Simulation summary

compound; symmetry; case; functional; shortest S–Ga bond length at the defect [Å]
beta-Ga2O3; C2/m; S on O's site, charge 0, at a 3-fold site of O, Cs symmetry; PBEsol at r2SCAN's lattice; 2.185